First-principles data

Task: estimate the GGA-PBEsol result for Sn on Ti's site in TiSi2 (Fddd) (with a the shortest axis and c the longest) (remark: not checked against measurements).
Answer: ΔEf relative to the most stable Sn site (Ti-rich limit set by E_f = 0 for a native defect) 4.21 eV, ΔEf relative to the most stable Sn site (Si-rich limit set by E_f = 0 for a native defect) 0.00 eV and ΔEf relative to the most stable Sn site (midpoint chemical potentials) 1.56 eV

Q: What does GGA-PBEsol give for a tin-on-silicon substitution (SnSi) in cobalt disilicide (#225) (remark: not checked against measurements)?
A: The ΔEf relative to the most stable Sn site (Co-rich limit set by E_f = 0 for a native defect) is 0.00 eV, the ΔEf relative to the most stable Sn site (Si-rich limit set by E_f = 0 for a native defect) is 0.00 eV and the ΔEf relative to the most stable Sn site (midpoint chemical potentials) is 0.00 eV.